InGa2Al2Sb5 (R3m), (11-20) surface, 8.9 Å film by PBE+D3 (remark: doubtful: it includes the strain energy of another functional's geometry) => surface energy per unit area 0.62 J/m²
pyrite-type PtP2 (001) (Pa-3), 5.7 Å film by PET-OMAD-S (machine-learned potential) => surface energy per unit area 1.43 J/m²